DFT results

Q: What does r2SCAN+rVV10 give for pseudomorphic Fe on Ir(110)?
A: The biaxial misfit strain relative to fcc (110) at equal atomic volume (tensile positive) is 6.6 %.

Q: What does r2SCAN+rVV10 give for a pseudomorphic Mg film on TiN(111), with the next N layer fully replaced by O?
A: The biaxial misfit strain relative to the film's own hcp (0001) plane (tensile positive) is -6.0 %.

Task: estimate the r2SCAN+rVV10 result for a pseudomorphic Co overlayer on Pt(111).
Answer: biaxial misfit strain relative to the film's own hcp (0001) plane (tensile positive) 12.7 %

Task: estimate the r2SCAN+rVV10 result for a pseudomorphic Ti overlayer on Pt(100).
Answer: biaxial misfit strain relative to fcc (100) at equal atomic volume (tensile positive) -4.1 %

Q: What does r2SCAN+rVV10 give for a pseudomorphic Cu overlayer on Ni(110)?
A: The biaxial misfit strain relative to the film's own fcc (110) plane (tensile positive) is -2.7 %.

Task: estimate the r2SCAN+rVV10 result for a pseudomorphic Ag overlayer on Al(100).
Answer: biaxial misfit strain relative to the film's own fcc (100) plane (tensile positive) -2.1 %

Task: estimate the r2SCAN+rVV10 result for a pseudomorphic V overlayer on Ni(100).
Answer: lattice misfit of the film to the substrate, relative to the film's own bcc (100) (positive = film under tensile strain) -17.6 % and biaxial misfit strain relative to fcc (100) at equal atomic volume (tensile positive) -7.5 %

Q: What does r2SCAN+rVV10 give for a pseudomorphic Re overlayer on Fe(100)?
A: The biaxial misfit strain relative to fcc (100) at equal atomic volume (tensile positive) is 4.1 %.

Q: What does r2SCAN+rVV10 give for pseudomorphic Ir on Ta(100)?
A: The biaxial misfit strain relative to the film's own fcc (100) plane (tensile positive) is 21.5 % and the equi-biaxial in-plane strain referenced to volume-matched bcc (100) (positive = tensile) is 8.3 %.

Task: estimate the r2SCAN+rVV10 result for pseudomorphic Pt on Pd(100).
Answer: biaxial misfit strain relative to the film's own fcc (100) plane (tensile positive) -0.9 %

Q: What does r2SCAN+rVV10 give for pseudomorphic Mo on V(100)?
A: The lattice misfit of the film to the substrate, relative to the film's own bcc (100) (positive = film under tensile strain) is -5.3 %.

Q: What does r2SCAN+rVV10 give for pseudomorphic Al on Zr(0001)?
A: The biaxial misfit strain relative to the film's own fcc (111) plane (tensile positive) is 14.6 %.

Q: What does r2SCAN+rVV10 give for a pseudomorphic Ni overlayer on Rh(110)?
A: The biaxial misfit strain relative to the film's own fcc (110) plane (tensile positive) is 9.3 %.

Q: What does r2SCAN+rVV10 give for a pseudomorphic Co overlayer on Fe(100)?
A: The equi-biaxial in-plane strain referenced to volume-matched bcc (100) (positive = tensile) is 3.4 %.

Task: estimate the r2SCAN+rVV10 result for an epitaxial Cu film lattice-matched in plane to fcc Co(110).
Answer: biaxial misfit strain relative to the film's own fcc (110) plane (tensile positive) -1.6 %

Task: estimate the r2SCAN+rVV10 result for pseudomorphic V on bare TiN(100).
Answer: lattice misfit of the film to the substrate, relative to the film's own bcc (100) (positive = film under tensile strain) 0.4 %